Simulation summary

At the DFT (r2SCAN) level, BaLaZr3Ru2SnSe (space group P4/nmm) shows a largest atomic moment of 0.27 μB, a magnetisation of 0.00 T, a size of the spin polarisation at Fermi level of 0.00 % and a lead of parallel spins over the best other order of -4 meV per magnetic atom.
According to DFT (r2SCAN), Fe4GaB4 (space group P-4m2) has a shear modulus of 130 GPa and a Young's modulus of 327 GPa.
At the DFT (r2SCAN) level, triclinic Al2 Ca2 Cd15 O32 Si6 (space group P1̄) shows an energy above competing phases of 41 meV/atom.
At the r2SCAN+rVV10 level, rhombohedral As3 La2 Sr2 (space group R3̄m) shows a bulk modulus of 30 GPa.